Calculated properties

compound, space group, method, result
SrPt3Ag2, P6/mmm, r2SCAN, field gradient Vzz (Pt) -18.4 ×10²¹ V/m²; field gradient's asymmetry (Pt) 1
Sr6PdAu, R-3, r2SCAN, field gradient Vzz (Sr) -5.74 ×10²¹ V/m²; field gradient's asymmetry (Sr) 0.27; quadrupole coupling size (Sr) 42.3 MHz; highest NQR line (Sr) 7.01 MHz; field gradient Vzz (Pd) 1.47 ×10²¹ V/m²; field gradient's asymmetry (Pd) 0.00
Ba12Pt2Ag5, C2/m, r2SCAN, field gradient Vzz (Pt) 3.97 ×10²¹ V/m²; field gradient's asymmetry (Pt) 0.05
AgBiAuSe3, P21/m, r²SCAN+rVV10, field gradient Vzz (Ag) -4.36 ×10²¹ V/m²; field gradient's asymmetry (Bi) 0.06